Calculations on Pt3PdSe8 [R-3m] with TM yield a density of electronic states g(E) within roughly 0.4 eV on either side of the Fermi level of 0.161 states/eV per atom. Calculations on Hf₅Ti₂C₇ [C2/m, monoclinic] with DFT-r2SCAN yield a density of electronic states g(E) within roughly 0.4 eV on either side of the Fermi level of 0.132 states/eV per atom. Calculations on substitutional Pb on the Al site in FeAlSi [I4mm, tetragonal] (1 in 9) with WC yield a density of electronic states g(E) within roughly 0.4 eV on either side of the Fermi level of 0.575 states/eV per atom, a spin polarization near the Fermi level of 1.24 %, a net magnetic moment of the simulation cell (spin only) of 2.234 μB and a highest spin magnetic moment among all atomic sites of 1.041 μB. With r²SCAN+SOC, we obtain for substitutional Sc on the Ga site in MAX-phase V₂GaC (1 in 8) a density of electronic states g(E) within roughly 0.4 eV on either side of the Fermi level of 0.592 states/eV per atom.